Calculated properties

1. Ca₃MgTe₄ (P4/mmm, no. 123): r2SCAN+rVV10 maximum phonon frequency 242 cm^-1, highest Γ-point LO phonon wavenumber 242 cm^-1, DOS-weighted average phonon frequency ωav 123 cm^-1, Debye temperature θD from the average phonon frequency 237 K, widest gap in the phonon density of states 0 cm^-1, vibrational energy at 0 K 23.0 meV/atom
2. Sr₂Mn₂O₄Se (Pnma, no. 62): r2SCAN meta-GGA maximum phonon frequency 664 cm^-1, DOS-weighted average phonon frequency ωav 293 cm^-1, Debye temperature θD from the average phonon frequency 563 K, widest gap in the phonon density of states 24 cm^-1, vibrational energy at 0 K 54.6 meV/atom, cv at 298 K 0.429 J/g·K